Zr(N(CH<sub>3</sub>)<sub>2</sub>)4 + AlH<sub>3</sub> → ZrH(N(CH<sub>3</sub>)<sub>2</sub>)3 + AlH<sub>2</sub>(N(CH<sub>3</sub>)<sub>2</sub>) (gas phase) by ωB97X-D3(BJ) => d(Zr–H) of the new bond in the first product 1.90 Å, Zr–H Mayer bond order in the first product (new bond) 0.96, partial atomic charge (Hirshfeld) on Zr in product 1 0.57 e, d(Al–N) of the new bond in the second product 1.77 Å, MBO(Al–N) for the new bond in the second product 1.20, Hirshfeld charge on Al in the second product 0.49 e